DFT results

PBEsol on rescaled r2SCAN geometries gives the Ta_Al-O_i pair in cubic Al in Fm-3m, no. 225 (108-atom host supercell) (remark: not checked against measurements; takes r2SCAN's k-mesh correction, which is too large for this functional; the interaction reaches far, so further shells and periodic images may matter) an E$_{b}$ of the most stable configuration found (E$_{b}$ > 0 for attraction) of 0.113 eV.
HSE06 on r2SCAN geometries gives an O atom (bonded to 2 In and 2 Zn; 2.80 Å from the defect) at an O vacancy (charge +2; the missing O was bonded to 1 In, 1 Ga and 2 Zn; nearest metals Zn at 2.4 Å, Zn at 2.4 Å, Ga at 2.6 Å, Zn at 3.3 Å and Ga at 3.4 Å) in a-InGaZnO (In:Ga:Zn = 1:1:2) (remark: such values missed their lab check; a learned potential made the glass; includes a lasting rearrangement of the glass; the sign means little, as η is near 1) a C_Q(¹⁷O) of -1.27 MHz.
rev-vdW-DF2 gives the reaction Al(MeCp)* → Al* + (MeCp)* on Al/Sc-terminated Al3Sc(111) (remark: this method puts whole depositions too far uphill) an energy of reaction with all species adsorbed separately of -0.48 eV.
HSE06 on r2SCAN+rVV10 geometries predicts that rock salt Al0.75Sc0.25N with In on 4.17% of the cation sites (stress-free, one quasi-random Al34Sc12In2N48 cell) (remark: the same calculation in r2SCAN+rVV10 missed its lab check) has an energy relative to the wurtzite phase of 206.6 meV per formula unit.
optB88-vdW//rev-vdW-DF2 gives an adlayer of atomic O on Si-terminated hexagonal MoSi2(10-11) (1.07 nm² cell) (remark: not checked against measurements; the surface itself rearranges; at best metastable in rev-vdW-DF2) an E$_{f}$ per adsorbate at 20.6 nm⁻² (average, referenced to O$_{2}$(g)) of -3.68 eV.
r2SCAN+rVV10 gives AlMe3 adsorbed on TiN(111), with a full layer of F in the places of the next N (coverage 1.08 × 10¹⁴ cm⁻², molecular state) (remark: an idealized termination) an E$_{def}$(surface) of 0.08 eV, a deformation energy of the adsorbate of 0.09 eV, a ΔE$_{int}$ of the deformed adsorbate and slab of -0.71 eV and a nonlocal vdW term of the adsorption energy of -0.36 eV.
PBEsol ΔSCF on r2SCAN+rVV10 geometries predicts that a surface Zn atom (bonded to 3 O, and to O of the adsorbate; 1.6 Å below the adsorbate-free surface's top heavy atom) beside intact adsorbed Si(OEt)4 on clean surface of InGaZnO$_{4}$ in the amorphous phase (areal coverage of 0.86 per square nanometer) (remark: its lab check passed, but had no case like this; one small patch, and a learned potential made the glass; its calibration, in a metal, may not carry over; at best metastable, as a reacted form is lower) has a Zn 2p3/2 core ionization energy (relative to the vacuum level of the surface with no adsorbate, calibrated using one experimental peak) of 1027.18 eV.
transition-state theory on PBE0-D3(BJ) gives the gas-phase reaction SnMe3(OiPr) → SnMe3(OH) + propene (remark: not checked against measurements) a log10 k∞ (s⁻¹) at 200 °C of -13.9, a log10 k∞ (s⁻¹) at 300 °C of -9.1 and a log10 k∞ (s⁻¹) at 400 °C of -5.6.